tetragonal BaMgGa3 (space group I-4m2), neutral interstitial B atom (B_i), 25-site supercell, all Δμ = 0 relative to the elemental phases | WC (remark: doubtful: it includes the strain energy of another functional's geometry) | energy of formation 2.05 eV
Mn2AlSi (space group I4/mmm) | HSE06 | net spin moment 1.55 μB/atom
rhombohedral TaS2 (space group R-3m), Ta-site Pt (PtTa), 12.5% Pt-doped | r2SCAN+rVV10 | density of states N(E) averaged over approximately EF ± 0.4 eV 0.462 states/eV per atom
orthorhombic AgInHfS3 (space group Cmcm), (010) facet, 15.0 Å thick | PBEsol | mean nearest-neighbour distance 2.498 Å | film thickness measured between the outermost atomic centers 12.91 Å | min. internuclear distance 2.367 Å
LaFe2Si, (11-20) film, roughly 8 angstroms thick, using the ordered phase's crystallographic axes, outermost iron atoms replaced by osmium | r²SCAN | density of states N(E) averaged over approximately EF ± 0.2 eV 0.620 states/eV per atom | spin polarisation in the vicinity of the Fermi level -16.15 % | largest atomic spin magnetic moment 2.440 μB
tetragonal KBH4, (001) facet, 16.3 Å thick | HSE06 | ionization potential (IP) 7.56 eV
Sr2Au4GaAl3 (space group P-4m2), neutral Sr vacancy, 30-atom cell, from the pure elements | rMS-RPBEl (remark: doubtful: it includes the strain energy of another functional's geometry) | energy of formation 3.26 eV
tetragonal GeS2 (space group I-42d) | HSE06 | computed largest energy gap near the Fermi level 3.722 eV | computed E_LUMO − E_HOMO 3.722 eV [expt.: GeS2 (phase not stated): band gap 3.4 eV]
tetragonal YPt3As (space group I4mm), (100) facet, 6.0 Å thick | r2SCAN+SOC | computed band gap Eg 0.00 eV
Mo4Rh5Zn (space group P4/mmm), (101) surface, 8.1 Å film | PBEsol | density of states N(E) averaged over approximately EF ± 0.2 eV 0.901 states/eV per atom
MgPt2In (space group I4/mmm), neutral Pt-on-Mg antisite, 32-atom cell | r2SCAN+SOC | density of states N(E) averaged over approximately EF ± 0.4 eV 0.263 states/eV per atom
SiSbTe3 (space group R-3) | r2SCAN+D3(BJ) | conduction-band effective mass 0.14 m_e
rhombohedral ordered MoSSe0.5Te0.5 (space group R3m), S-site P (PS) (site 2 of 2), 12.5% P-doped | r2SCAN+rVV10 | lattice parameter along the a axis 3.310 Å | c 38.37 Å | avg. dopant–NN distance (3 neighbors) 2.393 Å | relative change in volume per atom -0.636 %
Ta4Co3IrGe4 (space group Pm) | PBEsol | average volume per atom 14.0 Å3/atom
cubic CdO (space group Pm-3n), (111) facet, 3.6 Å thick | MACE-MPA-0+D3(BJ) (machine-learned potential) | surface energy per unit area 0.63 J m⁻² [expt.: CdO (Fm-3m): mean surface energy 0.5 J/m² (rough surface enthalpy from heat of dissolution of powder, heat of solution calorimetry)]
hexagonal LuTeH (space group P-6m2) | r²SCAN | average volume per atom 18.3 Å3/atom
orthorhombic Hg2ZnS3 (space group Cmc21), (010) facet, 7.0 Å thick | WC | electron affinity 4.55 eV
tetragonal U2SbN2 (space group I4/mmm), (101) facet, 7.3 Å thick | LDA | net spin moment 0.60 μB/atom
orthorhombic TiCoAl (space group Cmcm) | r²SCAN | average volume per atom 13.5 Å3/atom
trigonal ordered TaW1.5Mo0.5N3 (space group P3m1), neutral Mo monovacancy (VMo), 48-site supercell, all Δμ = 0 relative to the elemental phases | PBEsol | energy of formation 1.11 eV
rhombohedral Ba2Pd6GeAs (space group R-3m), neutral Ba monovacancy (VBa), 30-site supercell, all Δμ = 0 relative to the elemental phases | PET-OMAD-S (machine-learned potential) | energy of formation 3.55 eV
stannite CuMn2InSe4, neutral Mn self-interstitial (Mn_i), 32 atoms per supercell | r²SCAN | computed largest energy gap near the Fermi level 0.600 eV | computed E_LUMO − E_HOMO 0.600 eV
K4H3Cl (space group Cmmm), neutral H vacancy (site 1 of 2), 48-atom cell | r²SCAN | mean outward relaxation of the nearest neighbours around the defect 0.075 Å | largest displacement of a host atom 0.106 Å
orthorhombic RuCo2Ni (space group Pmm2), Co-site Mn (MnCo) (next to 6 Co, 2 Ni and 4 Ru), on 1 of 16 sublattice sites | PBEsol (remark: doubtful) | density of states N(E) averaged over approximately EF ± 0.4 eV 1.267 states/eV per atom | spin polarisation in the vicinity of the Fermi level -11.00 % | net spin magnetic moment per cell 24.23 μB | largest atomic spin magnetic moment 1.983 μB
Ca2MgCoS4 (space group Pmm2) | GAM | net spin moment 0.28 μB/atom
Ta8Nb (space group I4/mmm), (110) surface, 13.9 Å film | r2SCAN+SOC | work function 4.83 eV
Ca4Bi3SbO14 (space group C2/m) | SevenNet-0 (machine-learned potential) | E_form -1.83 eV per atom
monoclinic Ti4VCrN6 (space group C2/m), neutral N self-interstitial (N_i), 24 atoms per supercell | r²SCAN (remark: doubtful) | largest displacement of a host atom 0.632 Å
orthorhombic MoIrAl (space group Imma) | r²SCAN | E_form -0.38 eV per atom
tetragonal CaAuCuGe2 (space group I-4m2), (100) facet, 10.6 Å thick | HSE06 (remark: doubtful: it includes the strain energy of another functional's geometry) | surface energy per unit area 0.99 J m⁻²
monoclinic ordered CaAl0.5Ga0.5AsO (space group Cm) | r2SCAN+D3(BJ) | conduction-band effective mass 0.30 m_e
CaYAu2Ga4 (space group Amm2), Zr substituting for Ca, 1 in 4 | r2SCAN+SOC (remark: doubtful: it includes the strain energy of another functional's geometry) | substitutional energy 0.72 eV